Crystal  Symmetry  System  Functional  Remark  Result
tetragonal Fe5Co2Rh  I4/mmm  -  DFT-r2SCAN  -  orbital moment of the most magnetic element 0.055 μB; energy of mixing from Fe5Rh3 and Fe5Co3 in the Im-3m structure 18.62 meV/atom; Poisson's ratio (Hill average) 0.270; longitudinal speed of sound in a polycrystal 6.398 km/s; transverse speed of sound in a polycrystal 3.591 km/s; elastic Debye temperature 519.4 K
Co2Cu2Al  I4/mmm  -  DFT (LDA)  -  orbital moment of the most magnetic element 0.019 μB; Poisson's ratio (Hill average) 0.343; longitudinal speed of sound in a polycrystal 6.011 km/s; transverse speed of sound in a polycrystal 2.938 km/s; elastic Debye temperature 445.3 K
TaFe  Pm-3m  (110) surface, 6.4 Å film  DFT-r2SCAN  doubtful  orbital moment of the most magnetic element 0.042 μB
trigonal MnSeTe  P3m1  -  DFT (LDA)  -  orbital moment of the most magnetic element 0.051 μB